According to DFT-HSE06, Al5Cu4Pt (#123) has a calculated bandgap of 0.00 eV.
According to DFT-PBEsol, Ti4MoN5 (I4/mmm) has a formation energy of -1.63 eV per atom.